First-principles data

A Ge-for-Al substitution (Ge_{Al}) in B3 AlSb (-1 charge state, Ge relaxes to an interstitial-like position next to the vacated site) was studied in PBEsol (remark: from a small supercell, whose images affect the defect strongly), where its on-site IFC of Ge (softest axis) equals 3.8 eV/Å², its Ge self-force constant in the principal direction of intermediate stiffness equals 7.6 eV/Å² and its largest eigenvalue of the on-site force-constant matrix of Ge equals 7.6 eV/Å².